Crystal & Space group & Case & Theory & Remark & Density of states within about 0.4 eV of the Fermi level [states/eV per atom] \\
\hline
monoclinic Ta$_{3}$NbMoS$_{10}$ & No. 8 & Cl$_\text{S}$ defect (site 7 of 10), 1 in 30 & MVS & doubtful: the average over energy may be far from the value at the Fermi level itself, and can even change the other way & 0.493 \\